First-principles data

Task: estimate the r²SCAN result for Y5Al3C4 in P4/mbm.
Answer: net magnetic moment 0.00 μB per atom

Task: estimate the r²SCAN result for Zn3Al5Re4O11N5 in R3m, rhombohedral.
Answer: density 7.72 g/cm³, energy above competing phases 64 meV/atom and cohesive energy 5.72 eV/atom

Q: What does r²SCAN give for the (001) surface of Hf12Re5Os4Au5 in C2/m (remark: on the HfAu side of (001), with the saddle 0.94 eV below the gas)?
A: The barrier to splitting gaseous H2O in r2SCAN is 0.00 eV.

Task: estimate the HSE06 result for Ge4TeSe3 in P63mc, hexagonal.
Answer: calculated least direct gap 0.28 eV and calculated band gap with spin-orbit coupling 0.23 eV

Task: estimate the r2SCAN+rVV10 result for Rb5Ag42 in Cmmm, orthorhombic.
Answer: density 7.06 g/cm³, energy above competing phases 35 meV/atom, cohesive energy 2.89 eV/atom and states at Fermi level 0.30 per eV per atom

Q: What does HSE06 give for Au17GaAl18S36 in Amm2, orthorhombic?
A: The formation energy is -0.84 eV per atom.

Task: estimate the the study of a defect (r2SCAN+rVV10, along one configuration coordinate) result for As_Se in LiZn10GaGe8Se16S12 in C2, monoclinic.
Answer: room-temperature width of the acceptor's emission band 0.38 eV and defect's Huang-Rhys factor 22.9

Q: What does r²SCAN give for the (111) surface of HfIr in Cmcm?
A: The surface energy is 1.97 J/m².

Task: estimate the r²SCAN result for SrY2Al2Ge2Te3 in R3m.
Answer: shear modulus 17 GPa and Young's modulus 42 GPa

Q: What does HSE06 give for BaTb2O4 in Cmcm (remark: 4f levels left out)?
A: The calculated least direct gap is 4.33 eV.

Task: estimate the r²SCAN result for NaAlGe in R-3m, rhombohedral.
Answer: bulk modulus 37 GPa

Q: What does r2SCAN+rVV10 give for BiSbO3 in Pnma, orthorhombic (remark: with spin-orbit coupling)?
A: The energy above competing phases is 67 meV/atom.